Calculated properties

* amorphous phase of InGaZnO4 (3 K/ps quench), O atom (bonded to 3 Ga; 2.54 Å from the defect) at an O vacancy (charge +2; the missing O was bonded to 2 Ga and 1 Zn; nearest metals Ga at 1.9 Å, Ga at 2.0 Å, Zn at 2.7 Å, Zn at 2.8 Å and Zn at 3.2 Å): HSE06 on r²SCAN geometries (remark: such values missed their lab check; a learned potential made the glass) quadrupole coupling C_Q of ¹⁷O 5.36 MHz